First-principles data

Calculations on MgZnO2:Ge (space group Pmc2₁) with Ge substituting 12.5% of Zn, [Ge_Zn] = 2.6×10²¹ cm⁻³ (ordered alloy, periodic array of neutral dopants, at the undoped r2SCAN lattice, third-lowest competing form, site symmetry m) with r²SCAN (remark: not checked against measurements) yield an energy relative to the preferred form with site symmetry m of 0.47 eV, a mean Ge nearest-neighbour bond length of 2.111 Å, a distance from Ge to its closest neighboring atom of 2.046 Å, a longest bond length around Ge of 2.172 Å and a distance of Ge from the ideal lattice position of 0.07 Å.